{"compound": "(110) Ir₄PtAl₅ surface", "space_group": "P4/mmm", "system": "6.2 Å slab", "method": "DFT-PBEsol", "work function Φ [eV]": 5.05}
{"compound": "ordered InTe₀.₅S₀.₅", "system": "substitutional fluorine impurity at the sulfur site (F(S)) in a sheet, substitution level 1/9", "method": "r2SCAN+rVV10", "remark": "doubtful", "work function Φ [eV]": 4.57}
{"compound": "(100) ScHf₂Zn₉ surface", "space_group": "C2/m", "system": "12.5 Å slab", "method": "DFT (LDA)", "work function Φ [eV]": 3.84}
{"compound": "ordered Ta₂Ge₀.₅Si₀.₅", "system": "(101) slab, around 8 Å in thickness", "method": "DFT-r2SCAN", "work function Φ [eV]": 4.05}